Calculated properties

Compound & Case & Theory & Remark & Initial-state chemical shift of the O 1s binding energy from its mean in the defect-free film [eV] & Initial-state chemical shift of the O 1s XPS binding energy from the same atom's defect-free value [eV] \\
\hline
low-density non-crystalline InGaZnO$_4$ (mass density 5.24 g/cm³) & O atom (bonded to 2 In and 1 Zn; to 3 In and 1 Zn without the defect; 2.58 Å from the defect) at an O vacancy (charge +2; the missing O was bonded to 2 In and 2 Zn; nearest metals Zn at 2.3 Å, In at 2.5 Å, Zn at 3.1 Å, Ga at 3.3 Å and In at 3.3 Å) & r²SCAN & not checked against measurements; a learned potential made the glass; without the cell's charged background, about 0.2 eV higher per unit of positive charge; with the core hole its sign may differ & 0.24 & 0.24 \\